Calculations on a surface Hf atom (bonded to 6 O, and to I of the adsorbate; 1.6 Å below the adsorbate-free surface's top heavy atom; one of 3 alike) beside intact adsorbed HfI4 on OH-terminated m-HfO2(-111) (terminal OH: 2.3 nm⁻², bridging OH: 2.3 nm⁻²) (surface concentration Γ = 0.76 nm⁻²) with HSE06 ΔSCF on r2SCAN+rVV10 geometries (remark: its lab check passed, but had no case like this; its calibration, in a metal, may not carry over; at best metastable, as a reacted form is lower; a bond of the surface opens; less sure for a transition metal in a compound) yield a Hf 4f7/2 BE (vs. E_vac of the adsorbate-free surface, one-point calibration to experiment) of 21.51 eV.
With HSE06 on r2SCAN geometries, we obtain for an O atom (bonded to 2 Ga and 2 Zn; 3.07 Å from the defect) at interstitial H (charge -1; as H on metal; nearest metals Ga at 1.6 Å, Zn at 1.8 Å, Ga at 2.9 Å, Ga at 3.2 Å and Zn at 3.2 Å) in gallium zinc oxide (amorphous, 2 Ga per 1 Zn) (remark: such values missed their lab check; a learned potential made the glass; usually not the lowest form at this charge; includes a lasting rearrangement of the glass) a ¹⁷O quadrupolar coupling constant C_Q of 3.30 MHz.
Calculations on Zr on Si's site paired with one Si vacancy in zirconium monosilicide in Cmcm, No. 63 with RPBE (remark: the same calculation in r2SCAN missed its lab check on diffusion in compounds; a lower path may exist) yield a migration energy along the b axis of 4.16 eV and an activation energy for diffusion along b (formation + migration), stoichiometric crystal at 300 °C of 9.55 eV.
With RPBE//r2SCAN+rVV10, we obtain for the reaction Y* + 3 F* + 3 Hacac(g) → Y vacancy + Y(acac)3(g) + 3 HF(g) at a top Y atom (originally bonded to 3 O and 3 F) on fluorinated bixbyite Y2O3(111), with 3.1 F per nm² (1.94 nm² cell) (remark: r2SCAN+rVV10 missed its lab check on which materials etch) an overall ΔE per removed atom of 5.47 eV.